When Au<sub>5</sub>InK<sub>3</sub> [Imma] (r2SCAN structure, axes a < c < b) is calculated with r2SCAN, the ballistic conductance per area (across the (001) plane) is 0.174 ×10¹⁵ S/m², the ballistic conductance per area (across the (100) plane) is 0.238 ×10¹⁵ S/m², the ballistic conductance per area (across the (010) plane) is 0.172 ×10¹⁵ S/m², the ballistic conductance per area (across the (110) plane) is 0.238 ×10¹⁵ S/m², the ballistic conductance per area (across the (101) plane) is 0.218 ×10¹⁵ S/m² and the ballistic conductance per area (across the (011) plane) is 0.173 ×10¹⁵ S/m².
When LaPt [Cmcm] is calculated with r2SCAN with spin–orbit coupling (remark: not checked against measurements), the ballistic conductance per area (across the (111) plane) is 0.676 ×10¹⁵ S/m² and the ballistic conductance per area (mean over all planes) is 0.605 ×10¹⁵ S/m².